Task: estimate the LDA result for ordered ScSbSe₁.₅S₁.₅ [Pm, no. 6].
Answer: hole mass (harmonic mean over directions) 0.422 m_e

Task: estimate the HSE06+D3 result for Hf₂ZrS₅Te [P1, no. 1].
Answer: hole mass (harmonic mean over directions) 0.370 m_e and energy of mixing from Hf3S5Te and Zr3S5Te in the R3 structure 0.596 meV/atom

Task: estimate the r2SCAN result for CaAgAsO₄ [I-4, no. 82].
Answer: hole mass (harmonic mean over directions) 4.787 m_e

Task: estimate the r2SCAN+D4 result for BiSeCl [Pnma, no. 62].
Answer: hole mass (harmonic mean over directions) 1.256 m_e

Q: What does PBEsol give for BaPbCr2O8 [I-4]?
A: The hole mass (harmonic mean over directions) is 1.727 m_e and the energy of mixing from BaCrO4 and PbCrO4 in the I41/a structure is 8.311 meV/atom.

Q: What does r2SCAN+D3(BJ) give for ordered MoSSe₀.₅Te₀.₅ [Cm, no. 8]?
A: The hole mass (harmonic mean over directions) is 1.043 m_e.

Q: What does PBEsol give for ordered Rb₀.₅K₀.₅BiO₂ [C2, no. 5]?
A: The hole mass (harmonic mean over directions) is 1.300 m_e, the shear modulus (Hill average) is 15.65 GPa, the Young's modulus (Hill average) is 39.57 GPa, the Poisson's ratio (Hill average) is 0.264 and the longitudinal speed of sound in a polycrystal is 2.780 km/s.

Task: estimate the MN15-L result for ordered Sn₀.₂₅Ge₀.₇₅SSe [P222, no. 16].
Answer: hole mass (harmonic mean over directions) 2.973 m_e

Task: estimate the HSE06 result for Cs2PoAt6 [Fm-3m] (remark: doubtful).
Answer: hole mass (harmonic mean over directions) 0.769 m_e

Q: What does PBEsol give for Ca₄Bi₂AsPO₁₂ [Cm, no. 8] (remark: doubtful: two programs disagree under PBEsol)?
A: The hole mass (harmonic mean over directions) is 8.023 m_e.

Q: What does EV93 give for SnSe [P21/m]?
A: The hole mass (harmonic mean over directions) is 0.138 m_e.
Experimentally, SnSe (orthorhombic, distorted NaCl, Pnma) has a hole mass of 0.15 m_e.

Q: What does vdW-DF-C09 give for Li₂AgAsS₄ [I-42m, no. 121]?
A: The hole mass (harmonic mean over directions) is 1.309 m_e.